First-principles data

At the transition-state theory on HSE06-D3(BJ)//r2SCAN+rVV10 level, the reaction [C6H14Si]H* + RuO4 → [C6H14Si]ORuO2(OH)* at a full inhibitor layer of butyl(dimethylamino)dimethylsilane (bound by SiMe2(nBu)(NMe2) + H* → SiC6H15* + C2H7N; 2.1 per nm²), less one molecule per cell, on amorphous SiO2 surface bearing 4.1 OH groups per nm² (1.45 nm² cell, gas at 10 Pa) (remark: not checked against measurements; one patch of a glass that a learned potential made; the slab has a lower form; with estimated vibrations) shows a log10 of the net rate per site in s⁻¹ at 150 °C, ignoring competing reactions of -5.7, a log10 of the net rate per site in s⁻¹ at 250 °C, ignoring competing reactions of -4.5 and a log10 of the net rate per site in s⁻¹ at 350 °C, ignoring competing reactions of -3.6.